DFT results

Formula & Space group & Method & Result \\
\hline
TaTeS & P21/m & r2SCAN+rVV10 & resistivity times mean free path along worst axis 82.2 ×10⁻¹⁶ Ω m² \\
Hf4GeP7 & Pm & r2SCAN & resistivity times mean free path along worst axis 235 ×10⁻¹⁶ Ω m² \\
GaAg$_{6}$Mg$_{2}$ & P4$_{2}$/mnm & r2SCAN & resistivity times mean free path along worst axis 16.0 ×10⁻¹⁶ Ω m² \\
Ag$_{3}$CoY$_{4}$ & P4/mmm & r2SCAN & resistivity times mean free path along worst axis 16.3 ×10⁻¹⁶ Ω m²; spin polarisation of current 25 % \\
Zn$_{5}$RhZr$_{6}$ & Immm & r2SCAN & resistivity times mean free path along worst axis 31.8 ×10⁻¹⁶ Ω m² \\
Fe$_{2}$MnCr & Immm & r2SCAN & resistivity times mean free path along worst axis 27.6 ×10⁻¹⁶ Ω m²; spin polarisation of current 21 % \\
TiNi9As2 & P4/mmm & r2SCAN & resistivity times mean free path along worst axis 35.2 ×10⁻¹⁶ Ω m²; spin polarisation of current 45 % \\
AuIn2Se4 & I-4 & r2SCAN+rVV10 & resistivity times mean free path along worst axis 26.9 ×10⁻¹⁶ Ω m² \\
Pt$_{6}$La$_{2}$Si & P$\bar{3}$m1 & r2SCAN & resistivity times mean free path along worst axis 26.0 ×10⁻¹⁶ Ω m² \\
RhLaSb & P6$_{3}$/mmc & r2SCAN+rVV10 & resistivity times mean free path along worst axis 12.9 ×10⁻¹⁶ Ω m² \\
Co$_{4}$FeMn$_{3}$ & P4/mmm & r2SCAN & resistivity times mean free path along worst axis 14.0 ×10⁻¹⁶ Ω m²; spin polarisation of current 85 % \\
Ti$_{2}$Ba$_{2}$O$_{5}$ & Pmmm & r2SCAN+U & resistivity times mean free path along worst axis 115 ×10⁻¹⁶ Ω m²; spin polarisation of current -12 % \\
IrPdTe$_{4}$ & P2/m & r2SCAN+rVV10 & resistivity times mean free path along worst axis 33.5 ×10⁻¹⁶ Ω m² \\
Ir$_{3}$Mn & I4/mmm & r2SCAN & resistivity times mean free path along worst axis 18.9 ×10⁻¹⁶ Ω m² \\
Sn$_{2}$Zn$_{2}$CaSr & P$\bar{3}$m1 & r2SCAN & resistivity times mean free path along worst axis 369 ×10⁻¹⁶ Ω m² \\
SnGa$_{4}$Mg$_{2}$ & P$\bar{1}$ & r2SCAN & resistivity times mean free path along worst axis 28.9 ×10⁻¹⁶ Ω m² \\
Ti2PdAs2 & P63/mmc & r2SCAN & resistivity times mean free path along worst axis 56.1 ×10⁻¹⁶ Ω m² \\
AuPd$_{6}$Mo & P4/mmm & r2SCAN & resistivity times mean free path along worst axis 63.4 ×10⁻¹⁶ Ω m² \\
Nb$_{8}$Ge & Fmmm & r2SCAN & resistivity times mean free path along worst axis 19.6 ×10⁻¹⁶ Ω m² \\
MgSc$_{2}$La & P4mm & r2SCAN & resistivity times mean free path along worst axis 57.5 ×10⁻¹⁶ Ω m²; spin polarisation of current 20 % \\
VNb$_{2}$TaTe$_{8}$ & R3m & r2SCAN+rVV10 & resistivity times mean free path along worst axis 170 ×10⁻¹⁶ Ω m²; spin polarisation of current -24 % \\
Au$_{5}$Y$_{2}$Si$_{3}$ & Cmc2$_{1}$ & r2SCAN & resistivity times mean free path along worst axis 122 ×10⁻¹⁶ Ω m² \\
Au$_{4}$Ag & C2/m & r2SCAN & resistivity times mean free path along worst axis 10.7 ×10⁻¹⁶ Ω m² \\
PdPt2Te4 & C2/m & r2SCAN & resistivity times mean free path along worst axis 28.5 ×10⁻¹⁶ Ω m² \\